First-principles data

Task: estimate the r2SCAN with HSE06 band edges result for Si$_\text{Ga}$ in indium gallium zinc oxide (ZnInGaO$_{4}$) (R3m, #160) (remark: a further charge may be stable; this method missed its lab check).
Answer: highest stable charge state 1 e and lowest stable defect charge state 0.00 e

Task: estimate the HSE06 result for O$_\text{i}$ in α-quartz silica (charge -1, spin 1/2, about C1 symmetry, nucleus: Si with 5 O at 1.64 to 1.80 Å, 1.7 Å from the atom with the most spin) (remark: the isotropic part lacks core polarization).
Answer: Fermi-contact hyperfine coupling a for silicon-29 51.9 MHz and ²⁹Si dipolar hyperfine coupling T (A∥ = a$_{iso}$ + 2T) -1.77 MHz

Task: estimate the r2SCAN result for the (501) symmetric tilt boundary with tilt axis [010] in C11b WSi$_{2}$ (remark: not checked against measurements).
Answer: grain boundary formation energy 1.572 J/m² and V$_{xs}$/A 0.24 Å

Q: What does rev-vdW-DF2 give for the splitting of adsorbed CH$_{4}$ into adsorbed CH$_{3}$ and one hydrogen adatom on the nitrogen-terminated (10$\bar{1}$1) plane of epsilon-phase TaN?
A: The r(C···H) of the scissile bond in the transition structure is 1.44 Å, the modulus of the imaginary harmonic frequency of the transition structure on a rigid slab is 1060 cm⁻¹, the q$_{Bader}$(ads) at the TS is -0.37 e and the ΔE$_{ZPE}$‡ for the forward reaction is -0.12 eV.

Q: What does r2SCAN+rVV10//rev-vdW-DF2 give for Zn(acac) adsorbed on Co(0001) (acac: acetylacetonate) (remark: the same calculation in rev-vdW-DF2 missed its lab check; some starts fell apart, so it may be short-lived)?
A: The formation energy ΔE$_{f}$ with respect to solid zinc and gaseous CH$_{4}$, H$_{2}$O and H$_{2}$ is 4.40 eV.

Q: What does ωB97X-D3(BJ) give for the transition state of the gas-phase reaction Ru(chd)(CO)2 + Si(OH)3(Si(OH)3) → Ru(Si(OH)3)2(chd)(CO)2 (singlet path; second reactant: a molecular model of an oxygen vacancy, which is an Si-Si bond; surface modeled: silica; chd: 1,3-cyclohexadiene)?
A: The breaking Si–Si bond length is 2.36 Å, the Mayer bond order of the scissile Si–Si bond is 0.81, the Ru-Si distance (shorter forming bond) is 3.19 Å, the Ru-Si Mayer bond order (shorter forming bond) is 0.09, the Ru-Si distance (longer forming bond) is 3.28 Å and the Ru-Si Mayer bond order (longer forming bond) is 0.09.

Q: What does r2SCAN give for Mo on Zr's site in monoclinic ZrO2 (P21/c) (net spin 1 μB at charge +1 and 2 μB at charge 0) (remark: the host also self-traps holes; from an extrapolated curve; such barriers missed their lab check, and real ones can be far lower)?
A: The classical h⁺ capture barrier (CCD curve crossing, q$_{initial}$ = 0) is 0.54 eV.

Task: estimate the r2SCAN + T-matrix and Boltzmann transport result for Ni$_\text{Ga}$ in wurtzite gallium nitride (P6$_{3}$mc, #186) (defect conc. 1E20/cm³, zero charge, 3 unpaired e⁻) (remark: this method missed its lab check; leaves out scattering by the defect's spin or reorientation).
Answer: 300 K lattice thermal conductivity k$_{⊥c}$ 218 W/m-K and phonon thermal conductivity parallel to the c-axis at T = 300 K 220 W/m-K

Q: What does PBEsol give for HfO$_{2}$, polar orthorhombic phase (Pca21) ((101) film, +1% biaxial strain, single domain, axis 1 = long axis, axis 3 ∥ P (fluorite reference)) (remark: not checked against measurements)?
A: The stiffness tensor element c$_{44}$ is 88 GPa, the stiffness tensor element c$_{55}$ is 86 GPa and the stiffness tensor element c$_{66}$ is 127 GPa.

Task: estimate the r2SCAN+rVV10 result for the reaction HfCp2Cl2 → Hf(C5H5)2Cl* + Cl* (HfCp2Cl2 = dichlorobis(cyclopentadienyl)hafnium) at a full inhibitor layer of bis(dimethylamino)dimethylsilane (bound by SiMe2(NMe2)2 → SiC4H12N* + C2H6N*; 1.3 per nm²) on bare tungsten(110) (1.48 nm² of surface per supercell) (remark: its electronic state is in doubt; the inhibitors move aside, over an unknown barrier).
Answer: q$_{Bader}$ of the reacting W atom at the transition state 0.05 e, q$_{Bader}$ of the reacting Hf atom at the transition state 1.99 e and q$_{Bader}$ of the reacting Cl atom at the transition state -0.72 e

Q: What does BEEF-vdW on rev-vdW-DF2 geometries give for an ordered monolayer of the thiol C11H22S (R-SH → RS* + H*, R = undec-10-enyl, H* on a surface anion) on clean anatase TiO$_{2}$(101) surface (coverage 2.58 molecules nm⁻², 1 per surface cell) (remark: this kind of calculation missed its lab check; such changes were mostly too negative; protons moved, so the layer isn't quite the equation's product)?
A: The coating-induced work function change Δφ from the vacuum level shift under flat-band conditions is -1.14 eV.

Q: What does optB88-vdW//rev-vdW-DF2 give for adsorbed Ir(CH$_{2}$CCH$_{2}$)(CO)$_{3}$ on the Si-terminated (011) facet of IrSi (axes chosen so that b < a < c) (remark: the same calculation in rev-vdW-DF2 missed its lab check)?
A: The formation energy ΔE$_{f}$ with respect to solid iridium and gaseous CH$_{4}$, H$_{2}$O and H$_{2}$ is 6.72 eV.

Q: What does r2SCAN-D4//ωB97X-D3(BJ) give for the gas-phase dissociative ionization e⁻ + NbFCl3 → NbFCl2⁺ + Cl + 2 e⁻ (remark: not checked against measurements)?
A: The thermodynamic threshold energy at 0 K is 12.23 eV.

Q: What does HSE06 give for the Ga$_\text{Si}$–C$_\text{i}$ complex in diamond cubic silicon (charge 0, spin 1/2, about C2v symmetry, nucleus: Ga with 1 C at 1.92 Å and 2 Si at 2.32 Å, part of the defect, 1.92 Å from the atom with the most spin) (remark: the isotropic part lacks core polarization)?
A: The ⁶⁹Ga isotropic hyperfine coupling is -101 MHz and the Ga-69 dipolar hyperfine constant A$_{dip}$ (A∥ = A$_{iso}$ + 2A_dip) is 0.67 MHz.

Q: What does binary-encounter-Bethe (BEB) theory on Hartree-Fock orbitals with an ωB97M-V threshold give for gaseous Si(iPr)Cl2 (name: dichloro(isopropyl)silicon) (remark: not checked against measurements)?
A: The total EI cross section (70 eV) is 16.9 Å², the total EI cross section (100 eV) is 16.3 Å², the total EI cross section (200 eV) is 12.6 Å², the total EI cross section (500 eV) is 7.27 Å² and the total EI cross section (1000 eV) is 4.37 Å².

Task: estimate the scalar-relativistic r2SCAN result for the isolated neutral Ar–Y diatomic system (vs. E$_{cm}$, classical scattering on the repulsive part of V(r), lowest state found) (remark: not checked against measurements).
Answer: momentum-transfer cross section at 100 eV 4.38 Å², momentum-transfer cross section at 300 eV 2.54 Å², momentum-transfer cross section at 1000 eV 1.22 Å² and momentum-transfer cross section at 3000 eV 0.585 Å²

Q: What does r2SCAN give for SnO2 (P42/mnm) with Mo on 4.17% of the Sn sites (1.1×10²¹ cm⁻³) (periodic array of neutral dopants, at the undoped r2SCAN lattice, no spin-orbit coupling) (remark: not checked against measurements; dopant states pin the Fermi level, so the carrier count is an estimate)?
A: The mean energy of the minority-spin Mo d level in the conduction band (above the valence band edge) is 3.89 eV, the bottom of the minority-spin Mo d level in the conduction band (above the valence band edge) is 3.53 eV, the top of the minority-spin Mo d level in the conduction band (above the valence band edge) is 4.45 eV, the occupancy of the minority-spin Mo d level in the conduction band is 0.0 % and the share on Mo of the minority-spin Mo d level in the conduction band is 68 %.

Task: estimate the rev-vdW-DF2 result for H atom transfer from adsorbed SiH$_{2}$I to the Si-terminated NbSi$_{2}$(10$\bar{1}$2) surface, leaving SiHI* (remark: not checked against measurements; a bond is so stretched that an adsorbate may be little more than its pieces).
Answer: reaction energy with each species adsorbed separately -0.18 eV

Task: estimate the DD-PBE0 result for an interstitial O2 molecule in amorphous In-Ga-Zn oxide (In:Ga:Zn = 3:1:2) (at a site beside a void where it rests at charge 0 as a triplet O2 molecule, with O bonded to no metal, and O bonded to no metal) (remark: a learned potential made the glass; not checked against measurements, and a related check on crystals missed; one site in one model; includes a lasting rearrangement of the glass).
Answer: effective U parameter (correlation energy) -0.63 eV

Task: estimate the harmonic transition-state theory on optB88-vdW//rev-vdW-DF2 result for acac ligand fragmentation (acac* → CH$_{3}$C(O)CHC(CH$_{2}$)O* + H*) on Rh(111) (acac: acetylacetonate) (remark: the same calculation in rev-vdW-DF2 missed its lab check on barriers).
Answer: log10 of the forward rate coefficient in s⁻¹ at 200 °C 9.8, log10 of the forward rate coefficient in s⁻¹ at 300 °C 10.4, log10 of the forward rate coefficient in s⁻¹ at 400 °C 10.9 and log₁₀(k_−1/s⁻¹), reverse step, per site with θ = 1 for each reacting adsorbate, T = 300 °C 7.0

Q: What does r2SCAN + T-matrix and Boltzmann transport give for a vanadium-on-tin substitution in tetragonal rutile tin dioxide (defect charge +1, conc. 1E20 cm-3, temp. 300 K, relaxation-time approx., w/o free-carrier scattering) (remark: this method missed its lab check on dopants that give free carriers; the defect's scattering is probably a little low; the change in the bonds probably reaches beyond the atoms calculated)?
A: The 50% accumulation frequency of the lattice thermal conductivity is 2.8 THz and the phonon mean free path (MFP) at which cumulative κ reaches 50% of the total is 70 nm.

Q: What does a collision-limit estimate on PBE0-D3(BJ) give for the gas-phase reaction GeMe2F2 → GeMeF2 + Me (remark: not checked against measurements)?
A: The upper limit of log10 k∞ (k∞ in s⁻¹) at 200 °C is -18.2, the upper limit of log10 k∞ (k∞ in s⁻¹) at 300 °C is -11.8 and the upper limit of log10 k∞ (k∞ in s⁻¹) at 400 °C is -7.3.

Task: estimate the HSE06//r2SCAN+rVV10 result for the removal of one surface atom as LaCl3(g) on rearranged form of hydroxylated hexagonal La2O3(0001), with OH, after replacing 10.0 OH per nm² by Cl (1.20 nm² cell) (remark: not checked against measurements; a rebuilt layer, which a real surface needn't reach; an upper bound).
Answer: removal energy at the easiest site found, with any ligands taken from the surface 4.04 eV

Task: estimate the ωB97M-V without VV10//ωB97X-D3(BJ) result for gaseous ZrHF (name: fluorohydridozirconium).
Answer: permanent dipole moment 2.61 D

Q: What does r2SCAN+rVV10 give for the reaction S-H* + SiMe3(NMe2) → S-SiMe3* + HNMe2 (first ligand exchange) on Ge(100)-(2×1) with each dimer carrying SH on one atom and H on the other, SH always on the same side of the row (slab model with a 1.28 nm² lateral cell) (remark: this method missed its lab check on barriers; a barrierless path may exist; a lower path may exist; the saddle covers only part of the step)?
A: The activation barrier from an intermediate is 0.74 eV, the apparent barrier referenced to separated reactants is 0.00 eV, the reverse activation energy from the adsorbed products is 0.81 eV and the ΔE‡_overall, largest rise from any state to a subsequent one, desorption step included is 0.74 eV.

Q: What does PBEsol ΔSCF on HSE06 geometries give for an added F atom (bonded to 1 Si at 1.64 Å; 0.9 Å into the Si from the interface) at a Si dangling bond (backed by three Si, a centre of the Pb family) with added F (charge 0; 0.9 Å into the Si from the interface) in a stack of Si$_{4}$O$_{5}$N$_{2}$-covered Si(001) (remark: atoms' shifts narrowly missed their lab check; one small model of the interface)?
A: The binding energy of the fluorine 1s core level with respect to the top of the silicon valence band, calibrated on one measured line is 685.29 eV.

Q: What does r2SCAN+rVV10//rev-vdW-DF2 give for the reaction MoO(PhEt)* → Mo(PhEt)* + O* on Mo(110) (PhEt: ethylbenzene) (remark: this method puts whole depositions too far uphill)?
A: The reaction energy with each species adsorbed separately is -0.17 eV.

Task: estimate the r2SCAN result for a Zn atom (bonded to 4 O and 1 H; to 4 O without the defect; 1.85 Å from the defect) at interstitial H (charge -1; as H on metal; nearest metals In at 1.8 Å, Zn at 1.9 Å, Ga at 2.7 Å, In at 2.9 Å and In at 3.3 Å) in amorphous InGaZnO_x (In/Ga/Zn molar ratio 3/1/1) (remark: not checked against measurements; a learned potential made the glass; usually not the lowest form at this charge; without the cell's charged background, about 0.2 eV higher per unit of positive charge; with the core hole its sign may differ).
Answer: initial-state Zn 1s core-level binding energy shift relative to the Zn average in the defect-free film -0.03 eV and initial-state Zn 1s core-level shift (CLS) from the same atom's binding energy in the pristine structure -0.05 eV

Task: estimate the RPBE ΔSCF on r2SCAN+rVV10 geometries result for a surface Ru atom (bonded to 2 H and 9 Ru, and to S of the adsorbate; 0.1 Å above the adsorbate-free surface's top heavy atom; one of 3 alike) beside reacted COS (turned into CHOS (with H from the slab, on Ru)) on Ru(0001), with a full layer of H in fcc hollows (coverage 0.99 per nm²) (remark: its lab check passed, but had no case like this; other products may be lower).
Answer: Ru 3d5/2 binding energy (referenced to the Fermi level, calibrated to one measured line) 279.93 eV and Ru 3d5/2 chemical shift referenced to the substrate's own Ru 3d5/2 line -0.06 eV

Q: What does ωB97M-V//ωB97X-D3(BJ) give for gas-phase silyl group transfer between ZrF$_{4}$ and SiH$_{4}$ producing Zr(SiH$_{3}$)F$_{3}$ and HF?
A: The Eckart tunneling coefficient of the highest-lying transition state at 100 °C is 1, the Eckart tunneling coefficient of the highest-lying transition state at 200 °C is 1, the Eckart tunneling coefficient of the highest-lying transition state at 300 °C is 1 and the Eckart tunneling coefficient of the highest-lying transition state at 400 °C is 1.

Q: What does transition-state theory on optB88-vdW//r2SCAN+rVV10 give for the reaction Ru(tmm)(CO)3 → C7H5O3Ru* + H* (by C-H scission; Ru(tmm)(CO)3 = tricarbonyl(trimethylenemethane)ruthenium) on bare Ir(111) (1.02 nm² cell, gas at 10 Pa) (remark: r2SCAN+rVV10 missed its lab check on sticking probabilities; with estimated vibrations)?
A: The log10 of the reverse rate constant in s⁻¹ at 250 °C is 9.4 and the base-10 logarithm of the reactive sticking coefficient, 250 °C is 0.0.

Q: What does r2SCAN give for a single interstitial Au atom in a-Ta$_{50}$C$_{25}$N$_{25}$ (initially placed in the largest voids and relaxed, averaged over sites) (remark: not checked against measurements; a learned potential made the glass)?
A: The insertion energy relative to bulk Au is 1.53 eV.